Relaxed structures from a DFT study of the reaction SiHCl2* → SiHCl* + Cl* (decomposition of an adsorbed fragment; the group's Cl moves to a surface Ge atom that is three or more bonds from its site, and its Si atom bonds to a surface Ge atom that is two bonds from its site) at the two atoms of one dimer (Ge-SiHCl2 and Ge-H) on otherwise clean Ge(001)-2×1

They can include metastable forms and reference structures, such as a clean host or a free molecule. Learned potentials proposed many of the starting structures, and made any amorphous part.

A slab (Cl2Ge112H34Si), relaxed in r2SCAN+rVV10 with the first 64 atoms held:
149
Lattice="16.001 0 0 0 16.001 0 0 0 25" pbc="T T F"
H 2 0.829 6
H 6 0.829 6
H 10.001 0.829 6
H 14.001 0.829 6
H 2 3.171 6
H 6 3.171 6
H 10.001 3.171 6
H 14.001 3.171 6
H 2 4.829 6
H 6 4.829 6
H 10.001 4.829 6
H 14.001 4.829 6
H 2 7.171 6
H 6 7.171 6
H 10.001 7.171 6
H 14.001 7.171 6
H 2 8.83 6
H 6 8.83 6
H 10.001 8.83 6
H 14.001 8.83 6
H 2 11.172 6
H 6 11.172 6
H 10.001 11.172 6
H 14.001 11.172 6
H 2 12.83 6
H 6 12.83 6
H 10.001 12.83 6
H 14.001 12.83 6
H 2 15.172 6
H 6 15.172 6
H 10.001 15.172 6
H 14.001 15.172 6
Ge 2 2 7
Ge 6 2 7
Ge 10.001 2 7
Ge 14.001 2 7
Ge 2 6 7
Ge 6 6 7
Ge 10.001 6 7
Ge 14.001 6 7
Ge 2 10.001 7
Ge 6 10.001 7
Ge 10.001 10.001 7
Ge 14.001 10.001 7
Ge 2 14.001 7
Ge 6 14.001 7
Ge 10.001 14.001 7
Ge 14.001 14.001 7
Ge 0 2 8.414
Ge 4 2 8.414
Ge 8.001 2 8.414
Ge 12.001 2 8.414
Ge 0 6 8.414
Ge 4 6 8.414
Ge 8.001 6 8.414
Ge 12.001 6 8.414
Ge 0 10.001 8.414
Ge 4 10.001 8.414
Ge 8.001 10.001 8.414
Ge 12.001 10.001 8.414
Ge 0 14.001 8.414
Ge 4 14.001 8.414
Ge 8.001 14.001 8.414
Ge 12.001 14.001 8.414
Ge 4.062 0 9.82
Ge 7.99 0 9.825
Ge 12.066 0 9.821
Ge 15.986 0 9.827
Ge 4.017 4.001 9.827
Ge 7.94 4 9.825
Ge 12.013 3.998 9.82
Ge 15.942 3.999 9.822
Ge 4.066 8 9.827
Ge 7.98 8.001 9.823
Ge 12.047 8 9.823
Ge 15.988 8.001 9.826
Ge 4.018 11.999 9.826
Ge 7.94 12.002 9.825
Ge 12.014 12.003 9.82
Ge 15.942 12.002 9.822
Ge 2.033 0.001 11.144
Ge 10.039 0 11.144
Ge 1.97 4 11.145
Ge 9.974 4.002 11.143
Ge 2.033 8.001 11.148
Ge 1.97 12 11.144
Ge 9.975 11.998 11.142
Ge 10.018 8.001 11.15
Ge 6.026 0 11.322
Ge 14.028 0 11.333
Ge 5.974 4.008 11.335
Ge 13.971 3.992 11.32
Ge 6.03 8.001 11.34
Ge 14.018 8.001 11.319
Ge 5.974 11.993 11.335
Ge 13.971 12.009 11.32
Ge 1.998 2.001 12.535
Ge 10 2 12.532
Ge 1.999 5.999 12.536
Ge 9.958 5.992 12.52
Ge 2 10.002 12.538
Ge 9.959 10.009 12.52
Ge 1.998 14.001 12.532
Ge 9.999 14 12.529
Ge 5.992 1.999 12.78
Ge 13.997 2.002 12.794
Ge 6.015 6.001 12.81
Ge 14.012 5.996 12.772
Ge 6.015 10.001 12.808
Ge 14.011 10.005 12.771
Ge 5.993 14.003 12.782
Ge 13.997 14 12.796
Ge 3.912 1.873 14.128
Ge 11.909 1.857 14.136
Ge 0.085 2.128 14.129
Ge 8.077 2.123 14.113
Ge 0.085 5.865 14.131
Ge 8.116 5.896 14.135
Ge 11.899 6.016 14.066
Ge 3.915 6.134 14.131
Ge 3.916 9.869 14.131
Ge 11.899 9.986 14.067
Ge 0.084 10.132 14.131
Ge 8.115 10.104 14.134
Ge 0.086 13.869 14.128
Ge 8.079 13.877 14.111
Ge 3.911 14.131 14.127
Ge 11.908 14.146 14.135
Ge 8.976 0 14.906
Ge 10.945 3.946 14.942
Ge 3.014 4.004 14.916
Ge 0.977 7.999 14.914
Ge 3.014 11.999 14.915
Ge 10.944 12.057 14.942
Ge 0.986 15.999 14.914
Ge 8.69 8.001 15.299
Ge 11.187 8.001 15.322
Ge 3.376 0.001 15.742
Ge 11.366 0.001 15.75
Ge 0.621 3.995 15.746
Ge 8.56 3.988 15.74
Ge 3.365 8.001 15.745
Ge 0.621 12.002 15.745
Ge 8.559 12.013 15.74
H 11.764 8.001 16.746
Si 8.193 8.008 17.621
H 6.754 8.028 17.967
Cl 9.004 6.34 18.512
Cl 9.046 9.661 18.503

A slab (Cl2Ge112H34Si), relaxed in r2SCAN+rVV10 with the first 64 atoms held:
149
Lattice="16.001 0 0 0 16.001 0 0 0 25" pbc="T T F"
H 2 0.829 6
H 6 0.829 6
H 10.001 0.829 6
H 14.001 0.829 6
H 2 3.171 6
H 6 3.171 6
H 10.001 3.171 6
H 14.001 3.171 6
H 2 4.829 6
H 6 4.829 6
H 10.001 4.829 6
H 14.001 4.829 6
H 2 7.171 6
H 6 7.171 6
H 10.001 7.171 6
H 14.001 7.171 6
H 2 8.83 6
H 6 8.83 6
H 10.001 8.83 6
H 14.001 8.83 6
H 2 11.172 6
H 6 11.172 6
H 10.001 11.172 6
H 14.001 11.172 6
H 2 12.83 6
H 6 12.83 6
H 10.001 12.83 6
H 14.001 12.83 6
H 2 15.172 6
H 6 15.172 6
H 10.001 15.172 6
H 14.001 15.172 6
Ge 2 2 7
Ge 6 2 7
Ge 10.001 2 7
Ge 14.001 2 7
Ge 2 6 7
Ge 6 6 7
Ge 10.001 6 7
Ge 14.001 6 7
Ge 2 10.001 7
Ge 6 10.001 7
Ge 10.001 10.001 7
Ge 14.001 10.001 7
Ge 2 14.001 7
Ge 6 14.001 7
Ge 10.001 14.001 7
Ge 14.001 14.001 7
Ge 0 2 8.414
Ge 4 2 8.414
Ge 8.001 2 8.414
Ge 12.001 2 8.414
Ge 0 6 8.414
Ge 4 6 8.414
Ge 8.001 6 8.414
Ge 12.001 6 8.414
Ge 0 10.001 8.414
Ge 4 10.001 8.414
Ge 8.001 10.001 8.414
Ge 12.001 10.001 8.414
Ge 0 14.001 8.414
Ge 4 14.001 8.414
Ge 8.001 14.001 8.414
Ge 12.001 14.001 8.414
Ge 4.015 0 9.828
Ge 7.94 0 9.827
Ge 12.009 -0.001 9.83
Ge 15.936 0 9.824
Ge 4.058 3.998 9.821
Ge 7.986 3.997 9.819
Ge 12.064 3.998 9.822
Ge 15.984 4.001 9.826
Ge 4.01 8 9.824
Ge 7.953 8.001 9.821
Ge 12.023 8 9.821
Ge 15.936 8.001 9.826
Ge 4.058 12.002 9.821
Ge 7.987 12.004 9.819
Ge 12.064 12.003 9.822
Ge 15.984 12.001 9.826
Ge 1.967 0.001 11.145
Ge 2.03 4.002 11.145
Ge 10.027 3.997 11.135
Ge 1.967 8.001 11.148
Ge 9.983 8.001 11.144
Ge 2.03 12.003 11.145
Ge 10.029 12.007 11.136
Ge 9.964 0 11.161
Ge 5.975 -0.001 11.335
Ge 13.97 0 11.332
Ge 6.028 3.989 11.318
Ge 14.028 4.005 11.335
Ge 5.98 8 11.313
Ge 13.973 8 11.338
Ge 6.028 12.01 11.318
Ge 14.028 11.995 11.335
Ge 2 2.002 12.533
Ge 10.007 2.009 12.543
Ge 2 6 12.539
Ge 10.052 5.987 12.504
Ge 2.001 10.004 12.535
Ge 10.052 10.014 12.503
Ge 2.001 14.003 12.536
Ge 10.007 13.994 12.547
Ge 6.003 2.001 12.798
Ge 14.002 2.001 12.792
Ge 5.981 5.996 12.763
Ge 13.986 5.998 12.804
Ge 5.98 10.004 12.764
Ge 13.986 10.002 12.805
Ge 6.003 13.998 12.797
Ge 14.003 13.999 12.791
Ge 8.101 6.009 14.037
Ge 8.101 9.99 14.036
Ge 0.089 1.87 14.129
Ge 8.091 1.863 14.14
Ge 3.912 2.128 14.128
Ge 11.921 2.134 14.138
Ge 3.916 5.866 14.135
Ge 11.885 5.902 14.125
Ge 0.083 6.127 14.129
Ge 0.084 9.869 14.128
Ge 3.913 10.131 14.133
Ge 11.884 10.099 14.124
Ge 3.915 13.869 14.131
Ge 11.924 13.866 14.142
Ge 0.088 14.127 14.13
Ge 8.09 14.135 14.143
Ge 11.02 -0.001 14.915
Ge 0.985 4 14.92
Ge 3.018 7.998 14.917
Ge 0.986 11.996 14.918
Ge 3.013 15.998 14.915
Ge 9.047 3.956 14.958
Ge 9.046 12.043 14.959
Ge 8.831 8 15.269
Ge 11.331 8 15.282
Ge 8.631 -0.001 15.747
Ge 3.38 3.994 15.749
Ge 0.628 7.998 15.74
Ge 3.381 12.001 15.749
Ge 0.624 15.999 15.743
Ge 11.435 4.02 15.754
Ge 11.435 11.979 15.755
H 11.747 8.002 16.765
Si 7.897 8.003 17.431
H 6.416 8.01 17.475
Cl 8.524 6.319 18.431
Cl 8.539 9.683 18.429

A slab (Cl2Ge112H34Si), relaxed in r2SCAN+rVV10 with the first 64 atoms held:
149
Lattice="16.001 0 0 0 16.001 0 0 0 25" pbc="T T F"
H 2 0.829 6
H 6 0.829 6
H 10.001 0.829 6
H 14.001 0.829 6
H 2 3.171 6
H 6 3.171 6
H 10.001 3.171 6
H 14.001 3.171 6
H 2 4.829 6
H 6 4.829 6
H 10.001 4.829 6
H 14.001 4.829 6
H 2 7.171 6
H 6 7.171 6
H 10.001 7.171 6
H 14.001 7.171 6
H 2 8.83 6
H 6 8.83 6
H 10.001 8.83 6
H 14.001 8.83 6
H 2 11.172 6
H 6 11.172 6
H 10.001 11.172 6
H 14.001 11.172 6
H 2 12.83 6
H 6 12.83 6
H 10.001 12.83 6
H 14.001 12.83 6
H 2 15.172 6
H 6 15.172 6
H 10.001 15.172 6
H 14.001 15.172 6
Ge 2 2 7
Ge 6 2 7
Ge 10.001 2 7
Ge 14.001 2 7
Ge 2 6 7
Ge 6 6 7
Ge 10.001 6 7
Ge 14.001 6 7
Ge 2 10.001 7
Ge 6 10.001 7
Ge 10.001 10.001 7
Ge 14.001 10.001 7
Ge 2 14.001 7
Ge 6 14.001 7
Ge 10.001 14.001 7
Ge 14.001 14.001 7
Ge 0 2 8.414
Ge 4 2 8.414
Ge 8.001 2 8.414
Ge 12.001 2 8.414
Ge 0 6 8.414
Ge 4 6 8.414
Ge 8.001 6 8.414
Ge 12.001 6 8.414
Ge 0 10.001 8.414
Ge 4 10.001 8.414
Ge 8.001 10.001 8.414
Ge 12.001 10.001 8.414
Ge 0 14.001 8.414
Ge 4 14.001 8.414
Ge 8.001 14.001 8.414
Ge 12.001 14.001 8.414
Ge 4.014 -0.001 9.827
Ge 7.939 0 9.827
Ge 12.009 -0.002 9.83
Ge 15.936 0 9.824
Ge 4.058 3.999 9.823
Ge 7.986 3.998 9.821
Ge 12.061 3.999 9.825
Ge 15.982 4 9.825
Ge 4.01 7.999 9.823
Ge 7.953 8 9.82
Ge 12.026 7.998 9.819
Ge 15.937 8.001 9.825
Ge 4.058 12.003 9.82
Ge 7.987 12.005 9.819
Ge 12.066 12.004 9.821
Ge 15.985 12.002 9.825
Ge 1.967 -0.001 11.145
Ge 2.027 3.999 11.143
Ge 10.025 4 11.142
Ge 1.967 7.999 11.146
Ge 9.986 7.994 11.138
Ge 2.03 12.001 11.143
Ge 10.031 12.007 11.132
Ge 9.963 15.994 11.161
Ge 5.974 0 11.334
Ge 13.97 -0.001 11.333
Ge 6.029 3.994 11.323
Ge 14.027 4.006 11.335
Ge 5.98 7.999 11.311
Ge 13.974 8.001 11.337
Ge 6.028 12.01 11.318
Ge 14.03 11.996 11.333
Ge 2.001 1.999 12.533
Ge 10.008 2.004 12.539
Ge 1.999 5.996 12.534
Ge 10.042 5.992 12.517
Ge 2.005 10.002 12.533
Ge 10.063 10.008 12.485
Ge 2.001 13.999 12.535
Ge 10.004 13.987 12.552
Ge 6 2.002 12.796
Ge 14.006 2.002 12.792
Ge 5.98 6.002 12.773
Ge 13.989 6.001 12.804
Ge 5.98 10.002 12.759
Ge 13.994 10.003 12.802
Ge 6.001 13.999 12.797
Ge 14.004 13.998 12.792
Ge 8.115 9.987 14.001
Ge 0.091 1.872 14.13
Ge 8.09 1.859 14.135
Ge 3.912 2.134 14.131
Ge 11.922 2.129 14.134
Ge 3.907 5.875 14.127
Ge 11.886 5.908 14.124
Ge 8.094 6.016 14.065
Ge 0.086 6.134 14.131
Ge 0.091 9.87 14.128
Ge 3.914 10.136 14.129
Ge 11.889 10.107 14.114
Ge 3.913 13.87 14.131
Ge 11.923 13.865 14.143
Ge 0.09 14.125 14.131
Ge 8.085 14.133 14.149
Ge 3.015 0.001 14.915
Ge 9.049 3.949 14.946
Ge 0.989 4.005 14.916
Ge 3.02 8.006 14.922
Ge 0.995 11.996 14.918
Ge 11.02 15.998 14.917
Ge 9.037 12.034 14.958
Ge 8.841 8.02 15.278
Ge 11.343 8.013 15.282
Ge 0.626 -0.001 15.742
Ge 8.63 0.001 15.749
Ge 3.383 4.006 15.747
Ge 11.433 4.018 15.741
Ge 0.623 8.003 15.751
Ge 3.389 12.001 15.75
Ge 11.432 11.977 15.751
H 11.768 8.019 16.763
Cl 5.779 7.832 17.194
Si 7.788 8.279 17.38
Cl 7.964 10.248 17.969
H 8.296 7.458 18.501

A slab (Cl2Ge112H34Si), relaxed in r2SCAN+rVV10 with the first 64 atoms held:
149
Lattice="16.001 0 0 0 16.001 0 0 0 25" pbc="T T F"
H 2 0.829 6
H 6 0.829 6
H 10.001 0.829 6
H 14.001 0.829 6
H 2 3.171 6
H 6 3.171 6
H 10.001 3.171 6
H 14.001 3.171 6
H 2 4.829 6
H 6 4.829 6
H 10.001 4.829 6
H 14.001 4.829 6
H 2 7.171 6
H 6 7.171 6
H 10.001 7.171 6
H 14.001 7.171 6
H 2 8.83 6
H 6 8.83 6
H 10.001 8.83 6
H 14.001 8.83 6
H 2 11.172 6
H 6 11.172 6
H 10.001 11.172 6
H 14.001 11.172 6
H 2 12.83 6
H 6 12.83 6
H 10.001 12.83 6
H 14.001 12.83 6
H 2 15.172 6
H 6 15.172 6
H 10.001 15.172 6
H 14.001 15.172 6
Ge 2 2 7
Ge 6 2 7
Ge 10.001 2 7
Ge 14.001 2 7
Ge 2 6 7
Ge 6 6 7
Ge 10.001 6 7
Ge 14.001 6 7
Ge 2 10.001 7
Ge 6 10.001 7
Ge 10.001 10.001 7
Ge 14.001 10.001 7
Ge 2 14.001 7
Ge 6 14.001 7
Ge 10.001 14.001 7
Ge 14.001 14.001 7
Ge 0 2 8.414
Ge 4 2 8.414
Ge 8.001 2 8.414
Ge 12.001 2 8.414
Ge 0 6 8.414
Ge 4 6 8.414
Ge 8.001 6 8.414
Ge 12.001 6 8.414
Ge 0 10.001 8.414
Ge 4 10.001 8.414
Ge 8.001 10.001 8.414
Ge 12.001 10.001 8.414
Ge 0 14.001 8.414
Ge 4 14.001 8.414
Ge 8.001 14.001 8.414
Ge 12.001 14.001 8.414
Ge 4.014 0 9.827
Ge 7.939 0 9.827
Ge 12.01 0.001 9.83
Ge 15.937 0 9.824
Ge 4.058 3.998 9.821
Ge 7.986 3.997 9.819
Ge 12.066 3.997 9.822
Ge 15.984 4 9.825
Ge 4.01 8.001 9.823
Ge 7.953 8.001 9.82
Ge 12.024 8.001 9.82
Ge 15.936 8.001 9.825
Ge 4.058 12.002 9.821
Ge 7.987 12.004 9.821
Ge 12.062 12.002 9.824
Ge 15.983 12.002 9.825
Ge 1.967 0.001 11.146
Ge 2.029 4 11.144
Ge 10.029 3.997 11.133
Ge 1.966 8 11.146
Ge 9.984 8.005 11.141
Ge 2.028 12.003 11.143
Ge 10.027 12.004 11.141
Ge 9.965 0.004 11.16
Ge 5.974 -0.001 11.334
Ge 13.971 0 11.333
Ge 6.028 3.99 11.319
Ge 14.03 4.004 11.334
Ge 5.98 8 11.312
Ge 13.974 8 11.338
Ge 6.028 12.006 11.321
Ge 14.028 11.994 11.335
Ge 2.002 2.001 12.535
Ge 10.007 2.013 12.546
Ge 2.003 5.998 12.535
Ge 10.058 5.991 12.496
Ge 2 10.005 12.53
Ge 10.046 10.012 12.512
Ge 2.002 14.001 12.536
Ge 10.008 13.997 12.544
Ge 6 2.001 12.797
Ge 14.006 2.001 12.793
Ge 5.98 5.998 12.762
Ge 13.993 5.997 12.803
Ge 5.979 9.999 12.769
Ge 13.989 10.001 12.806
Ge 6 13.998 12.794
Ge 14.005 13.998 12.791
Ge 8.108 6.011 14.02
Ge 0.092 1.874 14.132
Ge 8.088 1.861 14.141
Ge 3.913 2.134 14.133
Ge 11.923 2.134 14.138
Ge 3.913 5.866 14.129
Ge 11.889 5.895 14.117
Ge 0.089 6.127 14.13
Ge 0.088 9.867 14.128
Ge 8.095 9.987 14.054
Ge 3.906 10.129 14.125
Ge 11.886 10.095 14.124
Ge 3.914 13.868 14.132
Ge 11.923 13.87 14.14
Ge 0.09 14.126 14.131
Ge 8.088 14.139 14.137
Ge 3.016 0 14.914
Ge 11.02 0.001 14.917
Ge 0.997 4.003 14.921
Ge 3.02 7.996 14.917
Ge 0.989 11.995 14.917
Ge 9.045 12.049 14.949
Ge 9.042 3.957 14.958
Ge 8.839 7.991 15.275
Ge 11.339 7.992 15.282
Ge 0.626 -0.001 15.742
Ge 0.626 7.997 15.748
Ge 3.384 11.995 15.747
Ge 11.429 11.98 15.745
Ge 8.629 15.999 15.748
Ge 3.392 4.003 15.755
Ge 11.435 4.019 15.751
H 11.762 7.991 16.765
Cl 5.78 8.072 17.21
Si 7.82 7.799 17.397
Cl 8.148 5.896 18.113
H 8.276 8.741 18.441

A slab (Cl2Ge112H34Si), relaxed in r2SCAN+rVV10 with the first 64 atoms held:
149
Lattice="16.001 0 0 0 16.001 0 0 0 25" pbc="T T F"
H 2 0.829 6
H 6 0.829 6
H 10.001 0.829 6
H 14.001 0.829 6
H 2 3.171 6
H 6 3.171 6
H 10.001 3.171 6
H 14.001 3.171 6
H 2 4.829 6
H 6 4.829 6
H 10.001 4.829 6
H 14.001 4.829 6
H 2 7.171 6
H 6 7.171 6
H 10.001 7.171 6
H 14.001 7.171 6
H 2 8.83 6
H 6 8.83 6
H 10.001 8.83 6
H 14.001 8.83 6
H 2 11.172 6
H 6 11.172 6
H 10.001 11.172 6
H 14.001 11.172 6
H 2 12.83 6
H 6 12.83 6
H 10.001 12.83 6
H 14.001 12.83 6
H 2 15.172 6
H 6 15.172 6
H 10.001 15.172 6
H 14.001 15.172 6
Ge 2 2 7
Ge 6 2 7
Ge 10.001 2 7
Ge 14.001 2 7
Ge 2 6 7
Ge 6 6 7
Ge 10.001 6 7
Ge 14.001 6 7
Ge 2 10.001 7
Ge 6 10.001 7
Ge 10.001 10.001 7
Ge 14.001 10.001 7
Ge 2 14.001 7
Ge 6 14.001 7
Ge 10.001 14.001 7
Ge 14.001 14.001 7
Ge 0 2 8.414
Ge 4 2 8.414
Ge 8.001 2 8.414
Ge 12.001 2 8.414
Ge 0 6 8.414
Ge 4 6 8.414
Ge 8.001 6 8.414
Ge 12.001 6 8.414
Ge 0 10.001 8.414
Ge 4 10.001 8.414
Ge 8.001 10.001 8.414
Ge 12.001 10.001 8.414
Ge 0 14.001 8.414
Ge 4 14.001 8.414
Ge 8.001 14.001 8.414
Ge 12.001 14.001 8.414
Ge 4.032 0 9.831
Ge 7.969 0.001 9.835
Ge 12.044 0 9.817
Ge 15.956 0 9.818
Ge 4.045 4 9.816
Ge 7.96 3.999 9.816
Ge 12.038 3.996 9.826
Ge 15.973 3.999 9.831
Ge 4.031 8.001 9.833
Ge 7.959 8.001 9.829
Ge 12.031 8.001 9.814
Ge 15.957 8.001 9.816
Ge 4.046 12 9.818
Ge 7.961 12.002 9.817
Ge 12.036 12.003 9.828
Ge 15.972 12.002 9.832
Ge 1.981 0 11.145
Ge 2.02 4.002 11.146
Ge 9.993 3.997 11.136
Ge 1.979 8.001 11.145
Ge 10.005 8.003 11.142
Ge 2.02 12.001 11.146
Ge 9.991 11.999 11.142
Ge 10.022 0 11.151
Ge 5.998 0.001 11.339
Ge 13.998 -0.001 11.324
Ge 6.002 4.005 11.319
Ge 14.003 3.995 11.334
Ge 5.996 8.002 11.344
Ge 13.99 8.002 11.31
Ge 6.003 11.994 11.322
Ge 14.002 12.006 11.335
Ge 1.999 2.001 12.534
Ge 9.993 2.004 12.538
Ge 2.002 6.002 12.536
Ge 9.967 5.992 12.501
Ge 2 10.002 12.534
Ge 9.959 10.007 12.516
Ge 1.999 14.002 12.537
Ge 9.996 13.997 12.533
Ge 5.991 2.008 12.786
Ge 14.002 1.996 12.796
Ge 6.006 5.993 12.795
Ge 14.017 6.006 12.776
Ge 6.007 10.007 12.802
Ge 14.015 9.995 12.78
Ge 5.992 13.994 12.785
Ge 13.999 14.005 12.797
Ge 0.089 1.866 14.131
Ge 11.911 1.853 14.133
Ge 3.909 2.135 14.13
Ge 8.073 2.131 14.128
Ge 3.915 5.871 14.124
Ge 8.114 5.897 14.093
Ge 11.898 6.025 14.063
Ge 0.092 6.134 14.135
Ge 0.092 9.864 14.137
Ge 11.895 9.978 14.071
Ge 3.911 10.13 14.123
Ge 8.108 10.106 14.118
Ge 3.913 13.864 14.132
Ge 8.077 13.871 14.12
Ge 0.087 14.131 14.131
Ge 11.908 14.146 14.134
Ge 3.02 -0.002 14.914
Ge 8.972 0 14.912
Ge 10.955 3.948 14.933
Ge 0.985 3.999 14.916
Ge 3.028 8 14.925
Ge 0.985 11.999 14.918
Ge 10.947 12.055 14.941
Ge 8.669 7.994 15.259
Ge 11.164 7.998 15.33
Ge 11.363 0 15.748
Ge 3.377 4.008 15.745
Ge 8.57 4.02 15.725
Ge 3.377 11.992 15.746
Ge 8.563 11.995 15.741
Ge 0.629 15.999 15.746
Ge 0.627 7.998 15.76
H 11.728 7.995 16.76
Cl 5.743 8.02 17.313
Si 7.806 7.888 17.458
H 8.086 6.635 18.192
Cl 8.476 9.435 18.63

A slab (Cl2Ge112H34Si), relaxed in r2SCAN+rVV10 with the first 64 atoms held:
149
Lattice="16.001 0 0 0 16.001 0 0 0 25" pbc="T T F"
H 2 0.829 6
H 6 0.829 6
H 10.001 0.829 6
H 14.001 0.829 6
H 2 3.171 6
H 6 3.171 6
H 10.001 3.171 6
H 14.001 3.171 6
H 2 4.829 6
H 6 4.829 6
H 10.001 4.829 6
H 14.001 4.829 6
H 2 7.171 6
H 6 7.171 6
H 10.001 7.171 6
H 14.001 7.171 6
H 2 8.83 6
H 6 8.83 6
H 10.001 8.83 6
H 14.001 8.83 6
H 2 11.172 6
H 6 11.172 6
H 10.001 11.172 6
H 14.001 11.172 6
H 2 12.83 6
H 6 12.83 6
H 10.001 12.83 6
H 14.001 12.83 6
H 2 15.172 6
H 6 15.172 6
H 10.001 15.172 6
H 14.001 15.172 6
Ge 2 2 7
Ge 6 2 7
Ge 10.001 2 7
Ge 14.001 2 7
Ge 2 6 7
Ge 6 6 7
Ge 10.001 6 7
Ge 14.001 6 7
Ge 2 10.001 7
Ge 6 10.001 7
Ge 10.001 10.001 7
Ge 14.001 10.001 7
Ge 2 14.001 7
Ge 6 14.001 7
Ge 10.001 14.001 7
Ge 14.001 14.001 7
Ge 0 2 8.414
Ge 4 2 8.414
Ge 8.001 2 8.414
Ge 12.001 2 8.414
Ge 0 6 8.414
Ge 4 6 8.414
Ge 8.001 6 8.414
Ge 12.001 6 8.414
Ge 0 10.001 8.414
Ge 4 10.001 8.414
Ge 8.001 10.001 8.414
Ge 12.001 10.001 8.414
Ge 0 14.001 8.414
Ge 4 14.001 8.414
Ge 8.001 14.001 8.414
Ge 12.001 14.001 8.414
Ge 4.031 -0.001 9.831
Ge 7.969 0 9.834
Ge 12.044 -0.001 9.817
Ge 15.956 0 9.818
Ge 4.046 4.001 9.817
Ge 7.96 3.999 9.817
Ge 12.035 3.997 9.829
Ge 15.972 4 9.831
Ge 4.031 8 9.833
Ge 7.958 8 9.829
Ge 12.03 8 9.814
Ge 15.957 8 9.816
Ge 4.045 12.001 9.816
Ge 7.96 12.002 9.816
Ge 12.038 12.005 9.826
Ge 15.973 12.003 9.831
Ge 1.982 0.002 11.146
Ge 2.02 4.004 11.146
Ge 9.99 3.999 11.144
Ge 1.979 8.002 11.145
Ge 10.005 7.997 11.142
Ge 2.02 12.003 11.145
Ge 9.993 12.002 11.137
Ge 10.022 15.999 11.15
Ge 5.998 -0.001 11.339
Ge 13.998 0.001 11.324
Ge 6.003 4.006 11.322
Ge 14.002 3.996 11.335
Ge 5.996 7.999 11.345
Ge 13.989 8 11.309
Ge 6.002 11.995 11.319
Ge 14.003 12.007 11.333
Ge 1.999 2.003 12.534
Ge 9.997 2 12.535
Ge 2 6.003 12.537
Ge 9.959 5.992 12.517
Ge 2.001 10.003 12.533
Ge 9.967 10.008 12.502
Ge 1.999 14.003 12.536
Ge 9.994 13.996 12.536
Ge 5.991 2.006 12.785
Ge 14.001 1.997 12.797
Ge 6.008 5.994 12.803
Ge 14.014 6.007 12.779
Ge 6.005 10.007 12.796
Ge 14.017 9.996 12.777
Ge 5.992 13.992 12.786
Ge 14.001 14.006 12.796
Ge 0.089 1.868 14.13
Ge 11.911 1.858 14.135
Ge 3.91 2.133 14.13
Ge 8.076 2.128 14.12
Ge 3.914 5.869 14.126
Ge 8.109 5.895 14.121
Ge 11.895 6.026 14.072
Ge 0.09 6.134 14.137
Ge 0.093 9.865 14.134
Ge 11.897 9.979 14.062
Ge 3.912 10.127 14.122
Ge 8.113 10.103 14.094
Ge 3.912 13.863 14.132
Ge 8.075 13.87 14.127
Ge 0.088 14.131 14.131
Ge 11.91 14.15 14.135
Ge 8.969 0.001 14.913
Ge 10.948 3.95 14.939
Ge 0.986 3.999 14.917
Ge 3.027 7.997 14.924
Ge 0.986 11.999 14.916
Ge 10.953 12.056 14.931
Ge 3.019 15.998 14.913
Ge 8.669 8.007 15.264
Ge 11.163 8.006 15.332
Ge 0.628 -0.001 15.745
Ge 11.362 0.003 15.749
Ge 3.377 4.006 15.747
Ge 8.565 4.002 15.741
Ge 3.378 11.99 15.746
Ge 8.57 11.981 15.726
Ge 0.628 8 15.758
H 11.728 8.01 16.763
Cl 5.739 8.043 17.308
Si 7.804 8.121 17.461
H 8.114 9.361 18.205
Cl 8.433 6.55 18.626
